{"compound": "triclinic C4H5BrClN3", "space_group": "P-1, no. 2", "system": "+4.5% biaxial strain in (001), no Poisson relaxation", "method": "r²SCAN+rVV10", "remark": "doubtful", "harmonic mean of the directional hole effective masses [mₑ]": 2.336}
{"compound": "tetragonal CdAl2O4", "space_group": "P-42m, no. 111", "method": "optB88-vdW", "remark": "doubtful", "harmonic mean of the directional hole effective masses [mₑ]": 4.787}
{"compound": "monoclinic ZrPtS4", "space_group": "P2/m, no. 10", "system": "+0.5% uniaxial strain parallel to [001]", "method": "r²SCAN+D3(BJ)", "remark": "doubtful", "harmonic mean of the directional hole effective masses [mₑ]": 0.657}
{"compound": "triclinic C4H8N3O4P", "space_group": "P1, no. 1", "system": "under 1.5 GPa", "method": "LMBJ", "remark": "doubtful", "harmonic mean of the directional hole effective masses [mₑ]": 5.411}
{"compound": "triclinic C4H5IN2O", "space_group": "P-1, no. 2", "system": "under biaxial strain of -4.5% in the (010) plane", "method": "r²SCAN+D3(BJ)", "harmonic mean of the directional hole effective masses [mₑ]": 2.929, "strain energy per atom [meV per atom]": 4.872, "avg. in-plane stress (+ = tension) [GPa]": -1.636}
{"compound": "orthorhombic GaS", "space_group": "Pnnm, no. 58", "method": "DFT-LDA", "harmonic mean of the directional hole effective masses [mₑ]": 0.637, "isotropic shear modulus μ (Hill approximation) [GPa]": 33.61, "VRH-averaged elastic modulus E [GPa]": 81.22, "Hill-averaged Poisson ratio": 0.208, "longitudinal sound speed in the polycrystalline material [km/s]": 4.529}
{"compound": "orthorhombic NaIn2I3", "space_group": "Immm, no. 71", "method": "r2SCAN meta-GGA", "harmonic mean of the directional hole effective masses [mₑ]": 0.463}
{"compound": "rhombohedral AgCN", "space_group": "R3m, no. 160", "method": "r²SCAN+D3(BJ)", "remark": "doubtful: it relaxed to a cell whose proportions differ from the given one's by over 8%", "harmonic mean of the directional hole effective masses [mₑ]": 1.361}
{"compound": "monoclinic C14H8S6", "space_group": "P2_1/c, no. 14", "method": "vdW-DF-cx", "harmonic mean of the directional hole effective masses [mₑ]": 2.203}
{"compound": "rhombohedral PbHfS3", "space_group": "R3c, no. 161", "system": "under biaxial strain of -2.4% in the (0001) plane", "method": "r2SCAN meta-GGA", "harmonic mean of the directional hole effective masses [mₑ]": 0.632, "strain energy per atom [meV per atom]": 12.95, "avg. in-plane stress (+ = tension) [GPa]": -3.596}
{"compound": "monoclinic Nb2Sn3S10", "space_group": "C2/m, no. 12", "system": "applied [010]–[100] shear of +4.5%", "method": "HSE06+D3(BJ)", "remark": "doubtful", "harmonic mean of the directional hole effective masses [mₑ]": 0.989}
{"compound": "monoclinic Cd4GeSiO8", "space_group": "P2/m, no. 10", "system": "under biaxial strain of +2.4% in the (010) plane", "method": "HSE06 hybrid DFT", "remark": "doubtful: two programs disagree under PBEsol", "harmonic mean of the directional hole effective masses [mₑ]": 1.585}
{"compound": "orthorhombic Sc2Se2Te", "space_group": "Immm, no. 71", "system": "under biaxial strain of -0.5% in the (001) plane", "method": "SCAN+rVV10", "harmonic mean of the directional hole effective masses [mₑ]": 0.245, "strain energy per atom [meV per atom]": 0.664, "avg. in-plane stress (+ = tension) [GPa]": -0.709}
{"compound": "t-HfO2", "method": "PBEsol+SOC", "remark": "doubtful", "harmonic mean of the directional hole effective masses [mₑ]": 1.670}
{"compound": "monoclinic C7H4Cl2O", "space_group": "P2_1, no. 4", "system": "under biaxial strain of -3% in the (001) plane", "method": "rVV10", "remark": "doubtful", "harmonic mean of the directional hole effective masses [mₑ]": 2.165}
{"compound": "orthorhombic K3NbSe2Te2", "space_group": "Fmm2, no. 42", "method": "optB88-vdW", "harmonic mean of the directional hole effective masses [mₑ]": 0.731}